{"compound": "TiNb2CN2", "space_group": "I4mm", "system": "-0.8% [001] uniaxial strain", "method": "DFT-PBE", "calculated bandgap energy [eV]": 0.00}